Relaxed structures from a DFT study of these cases, among others:
- the reaction Hf(OCH3)3* + F* + CH3OH(g) → Hf(OCH3)4* + HF(g) at a top Hf atom (originally bonded to 6 F) on HfF4(-111)
- the reaction Hf(OCH3)4* → Hf vacancy + Hf(OCH3)4(g) at a top Hf atom (originally bonded to 6 F) on HfF4(-111)
- the reaction Hf* + 4 F* → Hf vacancy + HfF4(g) at a top Hf atom (originally bonded to 6 F) on HfF4(-111)
- the reaction Hf* + 4 F* + 4 CH3OH(g) → Hf vacancy + Hf(OCH3)4(g) + 4 HF(g) at a top Hf atom (originally bonded to 6 F) on HfF4(-111)
- the etch reaction HfF4(s) + 4 CH3OH(g) → Hf(OCH3)4(g) + 4 HF(g) of bulk HfF4 (C2/c)
- the reaction Hf(OCH3)3* + F* + Si(CH3)3(OCH3)(g) → Hf(OCH3)4* + SiF(CH3)3(g) at a top Hf atom (originally bonded to 6 F) on HfF4(-111)
- the reaction Hf* + 4 F* + 4 Si(CH3)3(OCH3)(g) → Hf vacancy + Hf(OCH3)4(g) + 4 SiF(CH3)3(g) at a top Hf atom (originally bonded to 6 F) on HfF4(-111)
- a top Hf atom (originally bonded to 6 F) carrying 3 OCH3 (the surface has 3 F fewer) on HfF4(-111)

They can include metastable forms and reference structures, such as a clean host or a free molecule. Learned potentials proposed many of the starting structures, and made any amorphous part.

A slab (C4F152H12Hf39O4), relaxed in r2SCAN+rVV10 with the first 69 atoms held:
211
Lattice="12.5099 0 0 -5.5877 14.193 0 0 0 35" pbc="T T F"
F 2.806 2.562 6
F 9.289 7.303 6.003
F 3.25 12.025 6.001
F 7.399 2.317 6.46
F 1.357 7.042 6.458
F 7.832 11.774 6.458
F 9.179 4.508 6.99
F 3.135 9.234 7.002
F -2.896 13.965 7
Hf 2.873 1.562 7.592
Hf 9.352 6.297 7.591
Hf 3.318 11.026 7.593
F 4.962 1.694 7.654
F -1.068 6.424 7.657
F 5.406 11.157 7.656
F 10.967 2.08 7.878
F 4.935 6.812 7.878
F -1.099 11.543 7.879
F 0.926 1.595 8.066
F 7.404 6.326 8.066
F 1.37 11.058 8.068
Hf 6.797 2.468 8.224
Hf 0.766 7.2 8.225
Hf 7.242 11.93 8.226
F 5.95 4.295 8.403
F -0.084 9.026 8.404
F 6.392 13.757 8.407
F 2.838 3.26 8.813
F 9.318 7.992 8.816
F 3.283 12.723 8.813
F 7.476 0.687 8.967
F 1.449 5.42 8.967
F 7.925 10.15 8.967
F 8.323 3.148 9.326
F 2.291 7.88 9.329
F -3.742 12.61 9.329
F 3.163 0.768 9.55
Hf 11.789 1.54 9.489
F 9.638 5.498 9.549
Hf 5.758 6.271 9.489
Hf -0.275 11.001 9.49
F 3.607 10.232 9.551
F 9.937 0.584 9.859
F 3.909 5.311 9.859
F -2.126 10.045 9.86
F 5.786 2.323 10.029
F 0.604 3.093 10.028
F -0.245 7.053 10.029
F 7.082 7.824 10.027
F 6.231 11.78 10.029
F 1.05 12.554 10.03
F 10.603 3.17 10.136
F 4.571 7.9 10.135
F -1.461 12.632 10.136
F 0.861 0.434 10.394
F 7.336 5.162 10.395
F 1.303 9.893 10.395
Hf 2.266 4.192 10.596
Hf 8.743 8.924 10.597
Hf 2.71 13.655 10.597
F 3.833 2.986 11.087
Hf 9.09 4.203 11.057
F -2.197 7.72 11.088
Hf 3.058 8.934 11.057
F 4.281 12.452 11.087
Hf -2.975 13.665 11.057
F 6.87 0.623 11.476
F 0.838 5.354 11.476
F 7.316 10.086 11.477
F 11.543 1.487 11.615
F 5.517 6.235 11.62
F -0.525 10.945 11.62
F 4.398 0.502 11.704
F -1.631 5.23 11.695
F 4.844 9.967 11.704
F 7.504 3.017 11.781
F 1.467 7.754 11.786
F -4.564 12.486 11.779
Hf 5.535 2.193 12.04
Hf -0.5 6.92 12.039
Hf 5.977 11.657 12.04
F 9.229 0.396 12.239
F 3.195 5.139 12.237
F -2.839 9.859 12.245
F 1.703 3.053 12.301
F 8.175 7.776 12.294
F 2.153 12.492 12.282
F 2.08 0.621 12.649
F 9.871 3.011 12.582
F 8.548 5.35 12.644
F 3.843 7.753 12.593
F -2.196 12.47 12.587
F 2.526 10.079 12.651
F 5.474 4.092 12.816
F 5.916 13.549 12.842
F -0.571 8.811 12.86
F 3.926 2.259 13.428
Hf 4.601 5.996 13.448
F -2.113 6.967 13.406
F 4.369 11.716 13.435
Hf 10.634 1.257 13.454
Hf -1.433 10.719 13.457
F 0.12 1.555 13.84
F 6.294 1.594 13.826
F 0.266 6.319 13.825
F 0.562 10.997 13.848
F 6.76 11.082 13.823
F 6.592 6.273 13.863
Hf 2.058 2.116 14.171
Hf 8.531 6.846 14.167
Hf 2.497 11.574 14.176
F 8.71 1.531 14.306
F 2.678 6.284 14.316
F -3.34 10.994 14.336
F 1.414 4.047 14.527
F 7.89 8.784 14.506
F 1.807 13.494 14.462
F 10.743 2.78 14.928
F -1.319 12.242 14.94
F 2.683 0.232 14.988
F 9.177 4.972 14.976
F 4.706 7.483 14.967
F 3.096 9.683 14.993
F 4.686 4.794 15.108
F 10.737 0.108 15.154
F -1.32 9.576 15.184
Hf 7.223 1.123 15.637
Hf 1.19 5.878 15.642
Hf 7.649 10.598 15.647
F 3.464 2.498 15.749
F -2.555 7.256 15.696
F 5.75 9.642 15.709
F 5.33 0.167 15.788
F -0.704 4.913 15.776
F 3.912 11.915 15.767
F 1.035 2.088 16.004
F 7.53 6.862 16.018
F 1.46 11.57 16.013
F 6.029 2.716 16.13
F -0.016 7.454 16.123
F 6.448 12.182 16.145
F 3.047 14.107 16.389
F 8.637 2.54 16.537
Hf 10.098 3.955 16.503
F 2.686 4.766 16.453
Hf 4.074 8.715 16.514
F -3.379 9.468 16.48
Hf -1.971 13.42 16.506
F 2.58 7.328 16.56
F -3.461 12.042 16.558
Hf 4.397 3.831 17.105
Hf -1.664 8.525 17.119
F 6.061 5.007 17.241
Hf 4.817 13.252 17.15
F 12.142 0.213 17.354
F 11.422 2.633 17.424
F 8.563 4.929 17.419
F 0.055 9.662 17.366
F -0.71 12.054 17.45
F 2.093 0.233 17.47
F 5.396 7.415 17.469
F 2.528 9.712 17.481
F 0.85 5.589 17.644
F 7.257 10.318 17.61
F 6.895 0.882 17.657
Hf 0.778 1.809 18.044
F 9.201 7.341 18.049
F 4.361 0.186 18.127
F 2.587 2.714 18.087
F -1.674 4.921 18.135
Hf 7.276 6.567 18.062
F 4.817 9.71 18.095
Hf 1.2 11.267 18.055
F 2.986 12.213 18.111
F 9.901 0.438 18.378
F 5.188 2.589 18.636
F 3.957 4.951 18.578
F -0.791 7.324 18.643
F -2.105 9.649 18.604
O 5.539 12.214 18.839
F 0.395 3.572 19.246
F 0.814 13.04 19.227
O 7.084 8.219 19.357
Hf 5.879 0.827 19.462
Hf -0.147 5.547 19.466
Hf 6.344 10.294 19.498
F 7.171 5.457 19.588
F 0.739 0.945 19.726
F 1.176 10.424 19.741
H -2.713 11.592 19.945
C 5.273 12.866 20.121
H 5.749 13.841 20.138
H 8.893 8.576 20.35
O 7.846 11.094 20.328
H 4.199 12.956 20.269
F 7.357 1.469 20.436
F 1.335 6.242 20.401
H -3.779 12.946 20.422
C 7.936 8.093 20.541
H 3.435 8.702 20.578
C -3.541 11.892 20.594
F 4.625 0.542 20.848
H 8.078 7.042 20.785
F -1.417 5.405 20.857
O 5.131 9.837 20.898
H 5.692 12.265 20.931
H 7.434 8.572 21.383
C 4.026 9.125 21.396
H -3.23 11.769 21.634
H 4.365 8.313 22.042
H 3.383 9.792 21.975

A slab (C4F152H12Hf39O4), relaxed in r2SCAN+rVV10 with the first 69 atoms held:
211
Lattice="12.5099 0 0 -5.5877 14.193 0 0 0 35" pbc="T T F"
F 2.806 2.562 6
F 9.289 7.303 6.003
F 3.25 12.025 6.001
F 7.399 2.317 6.46
F 1.357 7.042 6.458
F 7.832 11.774 6.458
F 9.179 4.508 6.99
F 3.135 9.234 7.002
F -2.896 13.965 7
Hf 2.873 1.562 7.592
Hf 9.352 6.297 7.591
Hf 3.318 11.026 7.593
F 4.962 1.694 7.654
F -1.068 6.424 7.657
F 5.406 11.157 7.656
F 10.967 2.08 7.878
F 4.935 6.812 7.878
F -1.099 11.543 7.879
F 0.926 1.595 8.066
F 7.404 6.326 8.066
F 1.37 11.058 8.068
Hf 6.797 2.468 8.224
Hf 0.766 7.2 8.225
Hf 7.242 11.93 8.226
F 5.95 4.295 8.403
F -0.084 9.026 8.404
F 6.392 13.757 8.407
F 2.838 3.26 8.813
F 9.318 7.992 8.816
F 3.283 12.723 8.813
F 7.476 0.687 8.967
F 1.449 5.42 8.967
F 7.925 10.15 8.967
F 8.323 3.148 9.326
F 2.291 7.88 9.329
F -3.742 12.61 9.329
F 3.163 0.768 9.55
Hf 11.789 1.54 9.489
F 9.638 5.498 9.549
Hf 5.758 6.271 9.489
Hf -0.275 11.001 9.49
F 3.607 10.232 9.551
F 9.937 0.584 9.859
F 3.909 5.311 9.859
F -2.126 10.045 9.86
F 5.786 2.323 10.029
F 0.604 3.093 10.028
F -0.245 7.053 10.029
F 7.082 7.824 10.027
F 6.231 11.78 10.029
F 1.05 12.554 10.03
F 10.603 3.17 10.136
F 4.571 7.9 10.135
F -1.461 12.632 10.136
F 0.861 0.434 10.394
F 7.336 5.162 10.395
F 1.303 9.893 10.395
Hf 2.266 4.192 10.596
Hf 8.743 8.924 10.597
Hf 2.71 13.655 10.597
F 3.833 2.986 11.087
Hf 9.09 4.203 11.057
F -2.197 7.72 11.088
Hf 3.058 8.934 11.057
F 4.281 12.452 11.087
Hf -2.975 13.665 11.057
F 6.87 0.623 11.476
F 0.838 5.354 11.476
F 7.316 10.086 11.477
F 11.544 1.487 11.615
F 5.518 6.235 11.62
F -0.525 10.944 11.62
F 4.398 0.502 11.704
F -1.631 5.23 11.695
F 4.845 9.967 11.705
F 7.504 3.017 11.781
F 1.467 7.754 11.787
F -4.564 12.486 11.78
Hf 5.535 2.192 12.039
Hf -0.5 6.919 12.04
Hf 5.977 11.657 12.04
F 9.229 0.396 12.239
F 3.195 5.14 12.236
F -2.839 9.859 12.246
F 1.703 3.056 12.304
F 8.175 7.776 12.294
F 2.153 12.492 12.281
F 2.08 0.622 12.649
F 9.87 3.011 12.582
F 8.548 5.349 12.644
F 3.842 7.753 12.592
F 2.526 10.081 12.649
F -2.195 12.469 12.587
F 5.474 4.092 12.815
F 5.917 13.55 12.841
F -0.571 8.811 12.861
F 3.926 2.258 13.428
Hf 4.601 5.996 13.448
F -2.113 6.968 13.406
F 4.368 11.719 13.437
Hf 10.635 1.257 13.454
Hf -1.433 10.718 13.458
F 0.121 1.556 13.839
F 6.294 1.594 13.825
F 0.266 6.316 13.825
F 0.562 10.997 13.848
F 6.76 11.084 13.823
F 6.592 6.271 13.862
Hf 2.059 2.115 14.172
Hf 8.531 6.846 14.167
Hf 2.496 11.575 14.176
F 8.711 1.531 14.307
F 2.678 6.284 14.316
F -3.34 10.993 14.336
F 1.42 4.047 14.535
F 7.89 8.785 14.506
F 1.807 13.494 14.46
F 10.744 2.781 14.927
F -1.319 12.242 14.94
F 2.685 0.233 14.988
F 9.18 4.972 14.975
F 4.707 7.484 14.965
F 3.092 9.683 14.989
F 4.685 4.793 15.106
F 10.738 0.109 15.153
F -1.321 9.576 15.184
Hf 7.223 1.121 15.636
Hf 1.191 5.879 15.644
Hf 7.648 10.598 15.648
F 3.464 2.5 15.749
F -2.556 7.256 15.697
F 5.751 9.642 15.705
F 5.331 0.166 15.786
F -0.701 4.912 15.778
F 3.911 11.911 15.77
F 1.036 2.083 16.005
F 7.53 6.865 16.017
F 1.457 11.573 16.015
F 6.032 2.717 16.128
F -0.018 7.454 16.122
F 6.446 12.182 16.145
F 3.049 14.106 16.386
F 8.639 2.539 16.538
Hf 10.099 3.954 16.503
F 2.694 4.775 16.464
Hf 4.073 8.718 16.51
F -3.381 9.467 16.481
Hf -1.971 13.418 16.505
F 2.579 7.331 16.559
F -3.461 12.041 16.558
Hf 4.401 3.829 17.104
Hf -1.665 8.524 17.119
F 6.057 5.014 17.235
Hf 4.816 13.252 17.152
F 12.142 0.211 17.357
F 11.424 2.632 17.425
F 8.562 4.929 17.415
F 0.053 9.661 17.366
F -0.713 12.051 17.449
F 2.093 0.228 17.472
F 5.391 7.418 17.468
F 2.526 9.715 17.477
F 0.851 5.594 17.645
F 7.256 10.32 17.611
F 6.897 0.875 17.655
Hf 0.781 1.806 18.046
F 9.198 7.34 18.049
F 4.363 0.183 18.125
F 2.591 2.706 18.086
F -1.674 4.919 18.138
Hf 7.273 6.568 18.06
F 4.815 9.718 18.086
Hf 1.196 11.266 18.056
F 2.977 12.22 18.114
F 9.9 0.441 18.376
F 5.209 2.589 18.625
F 3.967 4.918 18.602
F -0.794 7.323 18.642
F -2.106 9.647 18.606
O 5.531 12.214 18.842
F 0.4 3.574 19.244
F 0.793 13.034 19.24
O 7.078 8.216 19.357
Hf 5.881 0.829 19.462
Hf -0.145 5.548 19.467
Hf 6.335 10.291 19.497
F 7.173 5.453 19.584
F 0.735 0.944 19.729
F 1.185 10.411 19.736
H -2.724 11.582 19.961
C 5.26 12.865 20.123
H 5.734 13.842 20.142
O 7.832 11.091 20.339
H 4.185 12.955 20.266
F 7.376 1.412 20.447
F 1.332 6.254 20.4
H 8.888 8.564 20.351
H -3.793 12.945 20.406
C 7.927 8.089 20.543
H 3.42 8.686 20.535
C -3.557 11.895 20.598
F 4.59 0.641 20.83
H 8.058 7.038 20.792
F -1.413 5.402 20.86
O 5.109 9.827 20.881
H 5.676 12.265 20.935
H 7.428 8.577 21.383
C 3.995 9.117 21.361
H -3.255 11.79 21.643
H 3.339 9.787 21.922
H 4.322 8.308 22.019

A slab (C4F152H12Hf39O4), relaxed in r2SCAN+rVV10 with the first 69 atoms held:
211
Lattice="12.5099 0 0 -5.5877 14.193 0 0 0 35" pbc="T T F"
F 2.806 2.562 6
F 9.289 7.303 6.003
F 3.25 12.025 6.001
F 7.399 2.317 6.46
F 1.357 7.042 6.458
F 7.832 11.774 6.458
F 9.179 4.508 6.99
F 3.135 9.234 7.002
F -2.896 13.965 7
Hf 2.873 1.562 7.592
Hf 9.352 6.297 7.591
Hf 3.318 11.026 7.593
F 4.962 1.694 7.654
F -1.068 6.424 7.657
F 5.406 11.157 7.656
F 10.967 2.08 7.878
F 4.935 6.812 7.878
F -1.099 11.543 7.879
F 0.926 1.595 8.066
F 7.404 6.326 8.066
F 1.37 11.058 8.068
Hf 6.797 2.468 8.224
Hf 0.766 7.2 8.225
Hf 7.242 11.93 8.226
F 5.95 4.295 8.403
F -0.084 9.026 8.404
F 6.392 13.757 8.407
F 2.838 3.26 8.813
F 9.318 7.992 8.816
F 3.283 12.723 8.813
F 7.476 0.687 8.967
F 1.449 5.42 8.967
F 7.925 10.15 8.967
F 8.323 3.148 9.326
F 2.291 7.88 9.329
F -3.742 12.61 9.329
F 3.163 0.768 9.55
Hf 11.789 1.54 9.489
F 9.638 5.498 9.549
Hf 5.758 6.271 9.489
Hf -0.275 11.001 9.49
F 3.607 10.232 9.551
F 9.937 0.584 9.859
F 3.909 5.311 9.859
F -2.126 10.045 9.86
F 5.786 2.323 10.029
F 0.604 3.093 10.028
F -0.245 7.053 10.029
F 7.082 7.824 10.027
F 6.231 11.78 10.029
F 1.05 12.554 10.03
F 10.603 3.17 10.136
F 4.571 7.9 10.135
F -1.461 12.632 10.136
F 0.861 0.434 10.394
F 7.336 5.162 10.395
F 1.303 9.893 10.395
Hf 2.266 4.192 10.596
Hf 8.743 8.924 10.597
Hf 2.71 13.655 10.597
F 3.833 2.986 11.087
Hf 9.09 4.203 11.057
F -2.197 7.72 11.088
Hf 3.058 8.934 11.057
F 4.281 12.452 11.087
Hf -2.975 13.665 11.057
F 6.87 0.623 11.476
F 0.838 5.354 11.476
F 7.316 10.086 11.477
F 11.536 1.456 11.601
F 5.52 6.247 11.627
F -0.543 10.928 11.622
F 4.406 0.507 11.707
F -1.627 5.224 11.695
F 4.844 9.934 11.659
F 7.496 3.023 11.775
F 1.443 7.767 11.79
F -4.567 12.484 11.798
Hf -0.494 6.921 12.044
Hf 5.972 11.624 12.045
Hf 5.541 2.2 12.054
F 9.234 0.396 12.231
F 3.213 5.158 12.223
F 1.724 3.093 12.33
F 8.179 7.748 12.256
F -2.862 9.866 12.25
F 2.12 12.559 12.343
F 2.085 0.642 12.639
F 9.848 2.986 12.589
F 8.548 5.335 12.647
F 3.816 7.756 12.579
F 2.469 10.069 12.638
F -2.189 12.479 12.579
F 5.465 4.096 12.836
F -0.603 8.813 12.903
F 5.899 13.509 12.867
F -2.09 6.939 13.413
F 4.349 11.587 13.366
Hf 10.66 1.241 13.457
F 3.943 2.233 13.459
Hf 4.61 6.034 13.467
Hf -1.474 10.727 13.462
F 0.125 1.66 13.772
F 0.291 6.344 13.839
F 6.697 10.934 13.827
F 0.502 11.007 13.846
F 6.376 1.665 13.857
F 6.603 6.32 13.852
Hf 8.553 6.848 14.148
Hf 2.442 11.557 14.125
Hf 2.055 2.138 14.182
F 2.691 6.244 14.303
F -3.378 11.088 14.318
F 8.782 1.357 14.388
F 8.121 8.81 14.431
F 1.443 4.057 14.617
F 1.636 13.531 14.674
F 10.719 2.81 14.928
F 4.66 7.529 14.932
F -1.338 12.285 14.929
F 2.606 0.245 14.998
F 9.179 4.983 14.974
F 3.221 9.825 15.005
F 10.943 0.188 15.159
F 4.76 4.822 15.156
F -1.44 9.62 15.23
F 3.712 12.535 15.36
Hf 7.674 10.575 15.645
Hf 7.25 1.122 15.688
Hf 1.229 5.954 15.666
F -2.533 7.241 15.721
F 5.172 0.306 15.804
F 3.417 2.545 15.772
F -0.674 4.935 15.795
F 6.079 9.294 15.8
F 6.544 12.315 15.936
F 0.949 2.027 16.005
F 7.577 6.849 15.987
F 1.484 11.472 15.982
F -0.034 7.486 16.142
F 6.024 2.675 16.158
F 8.545 2.672 16.478
Hf 10.117 3.999 16.487
F 2.76 4.875 16.507
F 2.58 7.455 16.478
Hf -2.015 13.437 16.497
Hf 4.172 8.836 16.622
F -3.517 9.392 16.598
F -3.406 11.975 16.59
F 9.062 0.295 16.811
F 4.655 10.907 16.81
Hf 4.848 12.982 16.987
Hf 4.426 3.846 17.094
Hf -1.699 8.525 17.152
F 6.153 4.906 17.34
F 5.428 7.249 17.335
F 1.932 0.169 17.443
F 0.017 9.673 17.377
F -0.66 12.107 17.383
F 11.335 2.621 17.454
F 8.6 4.973 17.471
F 2.478 9.744 17.49
F 11.805 0.206 17.619
F 6.824 0.59 17.595
F 7.132 10.606 17.606
F 0.891 5.648 17.664
Hf 0.716 1.788 18.048
Hf 7.293 6.58 18.03
Hf 1.179 11.252 18.031
F 2.894 12.361 17.974
F 2.512 2.671 18.079
F -1.637 4.958 18.124
F 9.213 7.352 18.099
F 4.208 0.107 18.234
F 5.177 2.48 18.565
O 4.624 9.198 18.6
F -2.116 9.708 18.593
F 4.008 4.841 18.66
F -0.789 7.351 18.68
H 3.388 7.511 18.84
O 5.373 12.219 18.875
F 7.071 8.372 19.065
F 0.373 3.579 19.213
F 0.724 12.961 19.322
C 3.945 8.239 19.441
Hf 5.814 0.744 19.451
Hf -0.13 5.565 19.472
Hf 6.276 10.349 19.524
H 4.494 14.011 19.526
F 7.145 5.724 19.701
F 1.259 10.427 19.733
F 0.727 0.96 19.751
C 5.025 13.14 19.933
H 4.662 7.677 20.042
H 3.237 8.764 20.08
H -2.649 11.407 20.066
F 7.438 1.372 20.189
O 7.831 11.175 20.218
H -3.594 12.913 20.252
F 1.374 6.253 20.383
H 5.929 13.49 20.43
C -3.509 11.866 20.56
H 4.357 12.644 20.637
F -1.349 5.334 20.894
F 4.712 0.641 20.976
O 5.303 10.153 21.141
H -3.353 11.836 21.641
H 3.55 10.318 22.196
C 4.604 10.068 22.348
H 4.663 9.051 22.745
H 5.03 10.755 23.085

A slab (C4F152H12Hf39O4), relaxed in r2SCAN+rVV10 with the first 69 atoms held:
211
Lattice="12.5099 0 0 -5.5877 14.193 0 0 0 35" pbc="T T F"
F 2.806 2.562 6
F 9.289 7.303 6.003
F 3.25 12.025 6.001
F 7.399 2.317 6.46
F 1.357 7.042 6.458
F 7.832 11.774 6.458
F 9.179 4.508 6.99
F 3.135 9.234 7.002
F -2.896 13.965 7
Hf 2.873 1.562 7.592
Hf 9.352 6.297 7.591
Hf 3.318 11.026 7.593
F 4.962 1.694 7.654
F -1.068 6.424 7.657
F 5.406 11.157 7.656
F 10.967 2.08 7.878
F 4.935 6.812 7.878
F -1.099 11.543 7.879
F 0.926 1.595 8.066
F 7.404 6.326 8.066
F 1.37 11.058 8.068
Hf 6.797 2.468 8.224
Hf 0.766 7.2 8.225
Hf 7.242 11.93 8.226
F 5.95 4.295 8.403
F -0.084 9.026 8.404
F 6.392 13.757 8.407
F 2.838 3.26 8.813
F 9.318 7.992 8.816
F 3.283 12.723 8.813
F 7.476 0.687 8.967
F 1.449 5.42 8.967
F 7.925 10.15 8.967
F 8.323 3.148 9.326
F 2.291 7.88 9.329
F -3.742 12.61 9.329
F 3.163 0.768 9.55
Hf 11.789 1.54 9.489
F 9.638 5.498 9.549
Hf 5.758 6.271 9.489
Hf -0.275 11.001 9.49
F 3.607 10.232 9.551
F 9.937 0.584 9.859
F 3.909 5.311 9.859
F -2.126 10.045 9.86
F 5.786 2.323 10.029
F 0.604 3.093 10.028
F -0.245 7.053 10.029
F 7.082 7.824 10.027
F 6.231 11.78 10.029
F 1.05 12.554 10.03
F 10.603 3.17 10.136
F 4.571 7.9 10.135
F -1.461 12.632 10.136
F 0.861 0.434 10.394
F 7.336 5.162 10.395
F 1.303 9.893 10.395
Hf 2.266 4.192 10.596
Hf 8.743 8.924 10.597
Hf 2.71 13.655 10.597
F 3.833 2.986 11.087
Hf 9.09 4.203 11.057
F -2.197 7.72 11.088
Hf 3.058 8.934 11.057
F 4.281 12.452 11.087
Hf -2.975 13.665 11.057
F 6.87 0.623 11.476
F 0.838 5.354 11.476
F 7.316 10.086 11.477
F 11.537 1.458 11.6
F 5.52 6.247 11.626
F -0.543 10.929 11.621
F 4.405 0.508 11.707
F -1.627 5.225 11.695
F 4.843 9.934 11.66
F 7.496 3.023 11.776
F 1.445 7.765 11.789
F -4.566 12.483 11.798
Hf -0.494 6.921 12.043
Hf 5.972 11.624 12.045
Hf 5.541 2.2 12.055
F 9.233 0.395 12.233
F 3.213 5.159 12.224
F -2.862 9.866 12.249
F 1.723 3.095 12.332
F 8.179 7.751 12.257
F 2.118 12.556 12.341
F 2.085 0.643 12.639
F 9.849 2.988 12.588
F 8.548 5.337 12.645
F 3.817 7.757 12.58
F 2.469 10.064 12.643
F -2.189 12.48 12.58
F 5.466 4.096 12.835
F -0.602 8.813 12.899
F 5.902 13.509 12.863
F -2.089 6.94 13.413
F 4.347 11.592 13.364
Hf 10.659 1.242 13.456
F 3.942 2.236 13.46
Hf 4.61 6.036 13.467
Hf -1.475 10.727 13.461
F 0.125 1.658 13.773
F 0.292 6.342 13.838
F 6.693 10.929 13.829
F 0.502 11.005 13.846
F 6.373 1.66 13.855
F 6.602 6.322 13.85
Hf 8.553 6.848 14.148
Hf 2.442 11.555 14.125
Hf 2.054 2.138 14.182
F 2.692 6.245 14.304
F -3.379 11.089 14.316
F 8.78 1.37 14.384
F 8.12 8.81 14.435
F 1.444 4.056 14.62
F 1.651 13.531 14.67
F 10.722 2.81 14.928
F 4.66 7.532 14.935
F -1.337 12.283 14.929
F 2.61 0.246 14.995
F 9.176 4.981 14.973
F 3.227 9.828 15.012
F 10.933 0.186 15.153
F 4.762 4.822 15.154
F -1.443 9.614 15.223
F 3.716 12.515 15.37
Hf 7.676 10.577 15.648
Hf 7.254 1.122 15.687
Hf 1.229 5.951 15.666
F -2.536 7.237 15.722
F 5.179 0.302 15.802
F 3.417 2.543 15.775
F -0.677 4.937 15.793
F 6.085 9.292 15.822
F 6.536 12.314 15.933
F 0.949 2.025 16.005
F 7.573 6.85 15.985
F 1.48 11.476 15.981
F -0.033 7.483 16.139
F 6.027 2.676 16.154
F 8.548 2.669 16.483
Hf 10.117 3.999 16.486
F 2.765 4.879 16.509
F 2.578 7.455 16.481
Hf -2.013 13.44 16.496
Hf 4.169 8.832 16.63
F -3.512 9.396 16.602
F -3.405 11.98 16.584
F 9.057 0.289 16.801
F 4.662 10.898 16.836
Hf 4.846 12.979 16.992
Hf 4.429 3.846 17.091
Hf -1.697 8.521 17.15
F 6.155 4.905 17.337
F 5.419 7.244 17.339
F 1.932 0.169 17.441
F 0.013 9.676 17.361
F -0.666 12.107 17.386
F 11.335 2.621 17.452
F 8.599 4.974 17.469
F 2.474 9.746 17.493
F 11.8 0.206 17.615
F 6.827 0.595 17.595
F 7.154 10.63 17.612
F 0.888 5.637 17.661
Hf 0.714 1.787 18.05
Hf 7.292 6.579 18.027
Hf 1.172 11.253 18.03
F 2.891 12.36 17.978
F 2.506 2.672 18.082
F -1.638 4.954 18.127
F 9.213 7.349 18.097
F 4.209 0.11 18.231
F 5.181 2.48 18.56
O 4.608 9.185 18.618
F -2.107 9.685 18.609
F 4.014 4.829 18.665
F -0.782 7.348 18.672
H 3.353 7.513 18.852
O 5.37 12.225 18.882
F 7.066 8.375 19.049
F 0.363 3.574 19.222
F 0.723 12.965 19.322
Hf 5.817 0.748 19.451
Hf -0.131 5.564 19.472
C 3.934 8.219 19.456
Hf 6.255 10.344 19.516
H 4.511 14.024 19.537
F 0.721 0.948 19.747
F 7.147 5.727 19.701
F 1.22 10.423 19.728
C 5.015 13.138 19.945
H 4.657 7.637 20.029
H 3.254 8.744 20.124
H -2.669 11.33 20.142
F 7.443 1.368 20.192
O 7.804 11.141 20.255
F 1.383 6.238 20.378
H -3.579 12.848 20.398
H 5.914 13.463 20.466
C -3.523 11.784 20.649
H 4.322 12.644 20.626
F -1.354 5.373 20.895
F 4.709 0.665 20.973
O 5.298 10.151 21.152
H -3.384 11.69 21.729
C 5.097 10.273 22.532
H 4.198 10.863 22.73
H 4.961 9.285 22.979
H 5.954 10.76 23.006
